DFT results

formula	space group	case	theory	result
Co₂C	Pnnm, #58	-	PBEsol+DMFT	largest paramagnetic-state d-shell local moment at long times 0.211 μB; max. instantaneous d moment 1.451 μB; QP mass enhancement 1.511
Co3Pd	P63/mmc	(0001) surface, 8.2 Å film	PBEsol+DMFT	largest paramagnetic-state d-shell local moment at long times 1.593 μB; max. instantaneous d moment 1.879 μB; QP mass enhancement 4.330
Ti₃Pt₂PdZn₂Al	Amm2, #38	-	PBEsol+DMFT	largest paramagnetic-state d-shell local moment at long times 0.278 μB; max. instantaneous d moment 1.672 μB
IrCo7	Fm-3m	Ni substituting for Co (next to 12 Co), 1 in 28	PBEsol+DMFT	largest paramagnetic-state d-shell local moment at long times 0.859 μB; max. instantaneous d moment 1.663 μB
PtNi5	P-3m1	-	PBEsol+DMFT	largest paramagnetic-state d-shell local moment at long times 0.406 μB; max. instantaneous d moment 1.054 μB; QP mass enhancement 2.470
Rb2NbCl6	Fm-3m	-	PBEsol+DMFT	largest paramagnetic-state d-shell local moment at long times 0.915 μB; max. instantaneous d moment 1.593 μB
VRu	-	(110) film, about 13 Å thick, with Pt for the outermost Ru	PBEsol+DMFT	largest paramagnetic-state d-shell local moment at long times 0.480 μB; max. instantaneous d moment 1.975 μB; QP mass enhancement 1.340
CuFeSe₂	P4̄2m, #111	Va_Cu× center (6-fold site), 32 atoms/cell	PBEsol+DMFT	largest paramagnetic-state d-shell local moment at long times 2.440 μB; max. instantaneous d moment 2.767 μB
La₂Ir₃NiP₄	P4̄m2, #115	-	PBEsol+DMFT	largest paramagnetic-state d-shell local moment at long times 0.117 μB; max. instantaneous d moment 0.996 μB
FeCo₅Pd	R3m, #160	-	PBEsol+DMFT	largest paramagnetic-state d-shell local moment at long times 1.611 μB; max. instantaneous d moment 2.316 μB; QP mass enhancement 2.505
Fe₂Ir₄GaAl	P4/mmm, #123	Ir_Al× center, 32 atoms/cell	PBEsol+DMFT	largest paramagnetic-state d-shell local moment at long times 2.877 μB; max. instantaneous d moment 3.025 μB
Pt4Pd7Ni	P-3m1	-	PBEsol+DMFT	largest paramagnetic-state d-shell local moment at long times 0.666 μB; max. instantaneous d moment 1.072 μB
BaTaRhO6	P312	Cl substituting for O, 16.7% Cl	PBEsol+DMFT	largest paramagnetic-state d-shell local moment at long times 0.758 μB; max. instantaneous d moment 1.391 μB
CrNiGe	Cmcm, #63	Va_Ni× center, 24 atoms/cell	PBEsol+DMFT	largest paramagnetic-state d-shell local moment at long times 2.685 μB; max. instantaneous d moment 3.162 μB
LaCo₄Al	P6̄m2, #187	Ba_La center, 1 out of 6	PBEsol+DMFT	largest paramagnetic-state d-shell local moment at long times 0.785 μB; max. instantaneous d moment 1.602 μB
Ti2TaW3N6	Pmm2	-	PBEsol+DMFT	largest paramagnetic-state d-shell local moment at long times 0.057 μB; max. instantaneous d moment 1.432 μB